compound & symmetry & case & functional & remark & result \\
\hline
Nb$_{2}$MoW & Ama2 & - & r²SCAN & - & theoretical band gap 0.00 eV \\
Cd2HgZnS4 & P3m1 & - & GLLB-SC & - & theoretical smallest direct gap 1.620 eV \\
MgCu2SiSeTe3 & Cm & - & mBEEF & - & hole mass (harmonic mean over directions) 0.350 m_e \\
Ag$_{2}$CuGaF$_{6}$ & C2/m & - & r2SCAN+SOC & - & volume 13.5 Å³ per atom \\
Sr2AlAu & Amm2 & - & MS-B86bl & - & theoretical band gap 0.00 eV \\
HfMnAu$_{4}$ & P4/mmm & under 16 GPa pressure & rSCAN & - & density of states within about 0.2 eV of the Fermi level 0.360 states/eV per atom; spin polarisation near the Fermi level 12.97 %; largest spin moment on one atom 4.078 μB \\
MgCu2SnSe4 & I-4 & - & B3LYP & - & theoretical smallest direct gap 1.266 eV \\
GaAl5P5As & Cm & +1% biaxial strain in the (001) plane & DFT-LDA & - & theoretical smallest direct gap 1.725 eV \\
Zn$_{2}$Cd$_{3}$SSe$_{4}$ & Imm2 & - & PET-OMat-S (machine-learned potential) & - & volume 26.5 Å³ per atom \\
BePbZn2S4 & I-42m & - & PET-OMat-S (machine-learned potential) & - & elastic constant C11 95.46 GPa; elastic constant C12 55.16 GPa; elastic constant C13 51.53 GPa; elastic constant C33 50.26 GPa; elastic constant C44 14.66 GPa \\
Sc$_{3}$GaAlN$_{5}$ & I4mm & - & HSE & - & theoretical band gap 1.41 eV \\
CsAlSeS & Ama2 & - & PET-OMAD-S (machine-learned potential) & - & shear modulus (Hill average) 6.72 GPa; Young's modulus (Hill average) 17.37 GPa; highest zone-centre vibration of the computed cell 490.9 cm⁻¹; energy of mixing from CsAlS2 and CsAlSe2 in the Ama2 structure -7.306 meV/atom; Poisson's ratio (Hill average) 0.293; longitudinal speed of sound in a polycrystal 2.665 km/s \\
half-Heusler TiCoAs & - & under 8 GPa pressure & PET-OMat-S+D3(BJ) (machine-learned potential) & - & volume 13.6 Å³ per atom \\
LaSeCl & F$\bar{4}$3m & - & GGA-PBEsol & - & theoretical band gap 3.14 eV \\
Fe$_{2}$Pt$_{3}$ & I4/mmm & - & r²SCAN & - & lowest optical phonon at the zone centre (negative if imaginary) 66.50 cm⁻¹ \\
WMnFeAl & F-43m & +2% biaxial strain in the (001) plane, other dimensions held & HSE & - & lowest optical phonon at the zone centre (negative if imaginary) 162.0 cm⁻¹ \\
CaZnSn & F$\bar{4}$3m & - & HSE12 & - & Poisson's ratio (Hill average) 0.215; longitudinal speed of sound in a polycrystal 4.333 km/s; transverse speed of sound in a polycrystal 2.611 km/s; elastic Debye temperature 294.0 K \\
PbAt$_{2}$ & P6$_{3}$mc & -1.2% [11$\bar{2}$0] uniaxial strain & rVV10 & - & energy relative to the unstrained cell 0.359 meV/atom; uniaxial stress, positive in tension -0.205 GPa \\
CuZnSn$_{2}$Sb$_{4}$ & I$\bar{4}$ & under 4.5 GPa pressure & DFT-LDA & - & density of states within about 0.2 eV of the Fermi level 0.310 states/eV per atom \\
CuBi$_{2}$VO$_{6}$ & C2/m & constrained to the CuBi$_{2}$MnO$_{6}$ lattice & PBEsol+DMFT & - & largest lasting moment of a d shell in the paramagnet 1.007 μB; largest instantaneous moment of a d shell 1.596 μB \\
KRbMg$_{3}$GeP$_{4}$ & P2 & +1.2% [001] uniaxial strain & GGA-PBEsol & - & lowest optical phonon at the zone centre (negative if imaginary) 51.80 cm⁻¹ \\
Re$_{7}$Os & P$\bar{6}$m2 & - & LAK & doubtful: it includes the strain energy of another functional's geometry & energy of mixing from Re and Os in the P63/mmc structure -34.45 meV/atom \\
Na$_{2}$ZnSiS$_{2}$Se$_{2}$ & Fmm2 & (010)-plane biaxial strain: -1.2% & r²SCAN & - & lowest optical phonon at the zone centre (negative if imaginary) 65.32 cm⁻¹; mean electronic relative permittivity 4.330; long-wavelength refractive index (mean over directions) 2.081 \\
Ni$_{3}$Au$_{3}$Ag$_{2}$ & Fmm2 & - & GGA-PBEsol & doubtful & magnetic moment 0.12 μB per atom \\
Sn3S3Se2Te & P3m1 & - & rVV10 & - & elastic constant C33 32.34 GPa; elastic constant C44 8.10 GPa; Poisson's ratio (Hill average) 0.313 \\
MgZnCdO3 & P1 & - & DFT-LDA & - & theoretical band gap 0.81 eV \\
MoVS$_{4}$ & P$\bar{6}$m2 & - & PBEsol+DMFT & - & largest lasting moment of a d shell in the paramagnet 0.482 μB; largest instantaneous moment of a d shell 1.803 μB; mass enhancement of the quasiparticles 1.519 \\
Al2PAs & R3m & +2.25% biaxial strain in the (0001) plane, other dimensions held & GFN1-xTB (tight binding) & - & energy relative to the unstrained cell 10.63 meV/atom; mean in-plane stress, positive in tension 3.326 GPa \\
Cd3Zn4Se7 & R3 & - & GGA-PBEsol & without LO-TO splitting & highest zone-center phonon 214 cm⁻¹ \\
Ba$_{2}$SrAl$_{2}$As$_{4}$ & C2/m & - & r²SCAN & - & transverse speed of sound in a polycrystal 2.268 km/s; elastic Debye temperature 245.8 K \\
RbLiTa$_{2}$O$_{6}$ & Pmm2 & - & GGA-PBEsol & - & shear modulus (Hill average) 91.82 GPa; Young's modulus (Hill average) 232.4 GPa; Poisson's ratio (Hill average) 0.266; longitudinal speed of sound in a polycrystal 6.338 km/s; transverse speed of sound in a polycrystal 3.581 km/s \\
PtPd$_{2}$Au & P4/mmm & constrained to the PtPd$_{2}$Cu lattice & r²SCAN & - & resistivity from phonons at 300 K (in the basal plane) 4.561 μΩ cm; resistivity from phonons at 300 K (along c) 4.969 μΩ cm; electron-phonon coupling constant λ 0.251; electrons' mean free path at 300 K 18.07 nm \\